crystal  space group  system  method  remark  result
Au3Zn  Cmce  r2SCAN structure, axes c < b < a  r²SCAN + Boltzmann transport with a constant mean free path  this method missed its lab check; the bands' parts of the mean Hall coefficient nearly cancel, so unequal scattering could change even its sign  apparent carrier density from the size of the mean Hall coefficient at 295 K 1.90 ×10²² cm⁻³; Hall mobility at 295 K per nm of mean free path 1.78 cm²/(V s)
the gas-phase reaction SnH3(iBu) → SnH3 + iBu  -  -  PBE0-D3(BJ)  -  bond dissociation enthalpy at 298 K 264.0 kJ/mol; reaction entropy at 298 K and 1 bar 170 J/(mol K)
bare Si(100) p(2×2) surface with tilted dimers  -  surface Si atom (bonded to 3 Si, and to Cl of the adsorbate; 0.3 Å below the adsorbate-free surface's top heavy atom) beside reacted ClF3 (split into Cl (on Si) and 3 × F (on Si)), surface coverage 0.85 nm⁻²  HSE06 ΔSCF on r²SCAN+rVV10 geometries  other products may be lower  core-level Si 2p3/2 binding energy (from the vacuum level of the adsorbate-free surface, calibrated to one measured line) 105.13 eV; core-level Si 2p3/2 binding-energy shift (relative to the substrate's own line) 0.84 eV
reaction W((CH3)3CN)(N(CH3)2)* → W(N(CH3)2)* + (CH3)3CN* on Si-terminated tetragonal WSi2(112)  -  -  rev-vdW-DF2  this method puts whole depositions too far uphill  reaction energy (each species adsorbed separately) 0.25 eV
the aqueous cleavage of the Si-F bond of Si(OH)F2-F by water  -  3 further explicit waters, in pure water, associative path  LC-ωPBE-D3(BJ)/SMD//B3LYP-D4  this method missed its lab check; the change with temperature is unreliable  log10 of the Eyring rate per bond in s⁻¹ (80 °C, in pure water) 6.8; log10 of the Eyring rate per bond in s⁻¹ (160 °C, in pure water) 6.5
surface reaction AlH(CH$_3$)$_2$Cl_ads → Al(CH$_3$)$_2$Cl_ads + H_ads on NiAl(110), Al/Ni termination  -  -  RPBE//rev-vdW-DF2  the saddle is mainly another motion than the bond's breaking  activation barrier from the adsorbed reactant 0.13 eV
amorphous In-Zn-O with In:Zn = 1:1  -  In atom (with a share of the trapped electrons; neighbours O at 2.14, 2.17, 2.28, 2.28 and 2.43 Å; nearest metal Zn at 2.78 Å; 1.8 Å from the defect) at an O vacancy (charge 0; the missing O was bonded to 2 In and 1 Zn; nearest metals In at 1.7 Å, Zn at 1.7 Å, In at 1.8 Å, Zn at 3.4 Å and Zn at 3.5 Å)  HSE06 ΔSCF on r²SCAN geometries  not checked against measurements; a learned potential made the glass  core-level In 3d binding-energy shift (relative to its element's mean in the defect-free film) -0.06 eV
one zinc atom on free-standing graphene with a double vacancy whose 4 edge atoms are replaced by oxygen  -  -  r²SCAN+rVV10  this method missed its lab check  binding energy (at its deepest site, against the free atom, positive if bound) 0.15 eV; energy relative to the free atom (at the transition state for passing through) 2.38 eV; energy relative to bulk Zn (at its deepest site) 1.53 eV; energy relative to bulk Zn (at the transition state for passing through) 4.06 eV; energy relative to an adatom on the pristine sheet (at its deepest site) -0.01 eV; energy relative to an adatom on the pristine sheet (at the transition state for passing through) 2.52 eV
amorphous 1:2:1 indium-gallium-zinc oxide  -  O atom (bonded to 2 Ga and 1 Zn; 2.53 Å from the defect) at interstitial H (charge -1; as H on metal; nearest metals In at 1.8 Å, Ga at 2.2 Å, Ga at 2.7 Å, Zn at 3.1 Å and In at 3.1 Å)  LAK on r²SCAN geometries  such values missed their lab check; a learned potential made the glass; usually not the lowest form at this charge  quadrupole coupling C_Q of ¹⁷O 5.47 MHz
additional zinc atom in an amorphous Si-rich SiN:H matrix with 13 atomic percent hydrogen  -  E$_F$ = E$_g$/2 above the VBM  r²SCAN+rVV10 on r²SCAN geometries  not checked against measurements; the glass is a bond-switching model; no lower charge was tried  most stable charge state 0.00 e
O dangling bond (backed by one Si) near the interface of SiO2 on Si(001)  -  z = 4.0 Å into amorphous SiO$_2$, with z = 0 at interface 1  TASK  one site in one model; shallow levels aren't counted; a metastable neutral radical may be missing  stable charge across the gap of Si -1 e
a free-standing (111) film of 2 cation layers cut from monoclinic (P21/c) HfO2  -  with 4 H2O taken up on each face per 49 Å² cell  r²SCAN+rVV10  not checked against measurements  energy relative to the bulk monoclinic (P21/c) phase and free H2O at 0 K -125.7 meV per cation
an O vacancy with added H near the interface of amorphous SiO2 on amorphous InGaZnO4 (model 2)  -  5.7 Å into the amorphous SiO2 from interface 2  hybrid DFT (HSE06)  one site in one model; the passivant doesn't stay bonded at the defect; its depth differs with its charge; not checked against measurements  binding energy (positive if bound) relative to a free H atom (Fermi level at the VBM of amorphous InGaZnO4) 4.88 eV; binding energy (positive if bound) relative to a free H atom (Fermi level at mid-gap of amorphous InGaZnO4) 3.56 eV
the gas-phase dissociative ionization e⁻ + dmp → (CH3)2NCH2CH2⁺ (rearranged) + CH2 + 2 e⁻  -  parent molecule: 3-dimethylaminopropyl radical  B2GP-PLYP-D3(BJ)//ωB97X-D3(BJ)  not checked against measurements  thermochemical threshold energy at 0 K 8.77 eV
amorphous In-Ga-O with In:Ga = 1:1  -  Ga atom (bonded to 6 O; 3.76 Å from the defect) at an O vacancy (charge 0; the missing O was bonded to 4 In; nearest metals In at 1.7 Å, In at 2.1 Å, In at 2.5 Å, In at 2.6 Å and Ga at 3.8 Å)  LAK on r²SCAN geometries  such values missed their lab check; a learned potential made the glass; includes a lasting rearrangement of the glass  quadrupole coupling C_Q of ⁷¹Ga 15.0 MHz
wurtzite gallium mononitride  -  N vacancy defect (v$_\text{N}$), ground-state structure at each charge state q  DFT (r2SCAN)  not checked against measurements  lowest principal value of the elastic dipole (positive if it expands the crystal) (charge +3, Fermi level at the valence band top) 8.2 eV; middle principal value of the elastic dipole (positive if it expands the crystal) (charge +3, Fermi level at the valence band top) 19.0 eV; highest principal value of the elastic dipole (positive if it expands the crystal) (charge +3, Fermi level at the valence band top) 19.0 eV
F interstitial in amorphous In-Ga-Zn-O (In:Ga:Zn = 4:2:3)  -  site occupied as fluoride at defect charge -1, F shared by two In cations 2.09 and 2.09 Å away, electron chemical potential at the CBM, ½F$_2$ reference state  DFT (r2SCAN)  a learned potential made the glass; not checked against measurements; one site in one model; includes a lasting rearrangement of the glass  formation energy (charge -1) -3.99 eV
a-InGaZnO$_4$  -  O atom (bonded to 1 In, 1 Ga and 2 Zn; to 1 In, 1 Ga and 1 Zn without the defect; 3.53 Å from the defect) at an O vacancy (charge 0; the missing O was bonded to 2 In and 1 Ga; nearest metals In at 1.9 Å, In at 1.9 Å, Ga at 3.0 Å, In at 3.1 Å and Ga at 3.5 Å)  LAK on r²SCAN geometries  such values missed their lab check; a learned potential made the glass  quadrupole coupling C_Q of ¹⁷O 3.37 MHz
the gas-phase dissociative ionization e⁻ + WI3 → WI2 + I⁺ + 2 e⁻  -  -  ωB97M-V//ωB97X-D3(BJ)  not checked against measurements; includes a large, rough spin-orbit shift  thermochemical threshold energy at 0 K 13.27 eV
La3Ru8B6  Fmmm  r2SCAN structure, axes a < b < c  LAK + Boltzmann transport with a constant mean free path  not checked against measurements  transverse orbital magnetoresistance Δρ/ρ (averaged over three axes, with field times mean free path at 100 T nm) 3.4 %; transverse orbital magnetoresistance Δρ/ρ (averaged over three axes, with field times mean free path at 1000 T nm) 68 %; longitudinal orbital magnetoresistance Δρ/ρ (averaged over three axes, with field times mean free path at 100 T nm) 1.2 %; longitudinal orbital magnetoresistance Δρ/ρ (averaged over three axes, with field times mean free path at 1000 T nm) 16 %
wurtzite AlN:Y with 8.33% cation substitution and Y columns running along the c axis  -  monodomain state, Al$_{44}$Y$_4$N$_{48}$ cell at its equilibrium lattice parameters  DFT (r2SCAN)  not checked against measurements  elastic constant C11 360 GPa; elastic constant C12 140 GPa; elastic constant C13 107 GPa; elastic constant C33 355 GPa; elastic constant C44 109 GPa
dissociation of adsorbed CH3CH2C(O)CHCCHCH into adsorbed CH3CH2C(O)CHCCHC and H on Ir(211)  -  -  rev-vdW-DF2  this method missed its lab check  activation barrier from the adsorbed reactant 0.83 eV
hydroxylated α-cristobalite SiO$_2$(101) (4.9 OH/nm², single silanols)  -  etch step (*O)2SiF2 + HBr(g) → (*O)SiBrF2 + *OH (HBr breaking the Si-O back bond; once the site has reacted with 1 HF), lateral cell size: 1.63 nm²  transition-state theory on RPBE//r²SCAN+rVV10  r2SCAN+rVV10 missed its lab check on barriers  log10 of the rate of crossing the barrier in s⁻¹ (from the gas at 1 Torr, per free site, 25 °C) -23.8; log10 of the rate of crossing the barrier in s⁻¹ (from the gas at 1 Torr, per free site, 250 °C) -12.8; log10 of the rate of crossing the barrier in s⁻¹ (from the gas at 1 Torr, per free site, 600 °C) -6.9
gas-phase reaction Ag(NMe2) → AgH + MeN=CH2  -  -  r²SCAN-D4//PBE0-D3(BJ)  not checked against measurements  activation enthalpy at 298 K (one step) 145.1 kJ/mol
layered hexagonal Al$_{0.75}$Sc$_{0.25}$N co-doped with 8.33 cat% Zn and 8.33 cat% Si, held flat  -  zero pressure, one Al$_{28}$Sc$_{12}$Si$_4$Zn$_4$N$_{48}$ SQS  r²SCAN+rVV10  not checked against measurements  energy relative to the wurtzite phase 153.0 meV per formula unit
monoclinic ZrO2(010) between TiN(001) electrodes with 5.5 more O per nm²  -  O atom (bonded to 1 Ti at 1.91 Å and 2 Zr at 2.07 to 2.14 Å; bonded to the added Ti; 4.3 Å into the monoclinic ZrO2(010) from the electrode's outer plane) at Ti on Zr's site (3.0 Å into the monoclinic ZrO2(010) from the electrode's outer plane) in a stack  r²SCAN ΔSCF  atoms' shifts narrowly missed their lab check; one small model of the interface  core-level O 1s binding-energy shift (relative to the same atom without the defect) 0.10 eV
CoAl  Pm-3m  free-standing 0.96 nm diameter [100] nanowire, 18 atoms per repeat, as Al9Co9, 300 K, current along the wire, by projection on atomic spheres  DFT (PBEsol)  -  share of the ballistic conductance (on the undercoordinated atoms) 82.0 %
ordered Hf$_{0.5}$Zr$_{0.5}$O$_2$  Pc, monoclinic  Zr vacancy defect neighboring a H interstitial (v$_\text{Zr}$–H$_\text{i}$), polar orthorhombic phase, Hf and Zr in alternate (001) planes, charge -3, atom: O with 2 Hf at 2.06 to 2.09 Å and 1 Zr at 2.13 Å, 2.3 Å from the defect  PBEsol ΔSCF on r²SCAN geometries  such values missed their lab check  core-level O 1s binding-energy shift (relative to the same site in the perfect crystal) -1.16 eV; core-level O 1s binding-energy shift (relative to the mean over O's sites in the perfect crystal) -0.93 eV
non-polar orthorhombic (Pbcn) HfO2 with Ce on 6.25% of the cation sites, with the dopants filling adjacent cation planes in turn, normal to the polar phase's b axis  -  unstrained Hf$_{30}$Ce$_2$O$_{64}$ supercell  DFT (LDA)  -  shortest edge of the pseudocubic cell 4.935 Å; middle edge of the pseudocubic cell 5.149 Å; longest edge of the pseudocubic cell 5.598 Å
a-Al$_2$O$_3$ (7.2 OH/nm²)  -  C atom (bonded to 2 O and C) of intact adsorbed tBuCOOH, surface coverage 0.90 nm⁻²  r²SCAN ΔSCF on r²SCAN+rVV10 geometries  not checked against measurements; one small patch, and a learned potential made the glass; the surface is metastable, as it has a lower form; less sure, as electrons probably drifted into a level that the hole pulls down  core-level C 1s binding-energy shift (relative to C bonded to 2 O and C in gaseous tBuCOOH) 0.13 eV; final-state (screening) part of the C 1s shift (relative to C bonded to 2 O and C in gaseous tBuCOOH) -1.28 eV
β-Si$_3$N$_4$(0001) surface with OH and NH densities of 6.0 and 6.0 nm⁻², respectively  -  reaction O-H* + MoO2Cl2 → O-MoO2Cl* + HCl at a full inhibitor layer of bis(dimethylamino)dimethylsilane (bound by SiMe2(NMe2)2 + H* → SiC4H12N* + C2H7N; 2.0 per nm²), 1.50 nm² periodic slab model  r²SCAN+rVV10  an unconfirmed saddle; the slab has a lower form  Bader charge of the reacting O atom at the transition state -1.41 e; Bader charge of the reacting H atom at the transition state 0.51 e; Bader charge of the reacting Mo atom at the transition state 2.57 e; Bader charge of the reacting Cl atom at the transition state -0.59 e
rhodium aluminide  Pm-3m, cubic  suspended 1.55 nm diameter [111]-oriented nanowire, Al$_{37}$Rh$_{37}$ per period, 74 atoms in total  PBEsol on rescaled r²SCAN geometries  this method missed its lab check on elements' work functions  work function 4.71 eV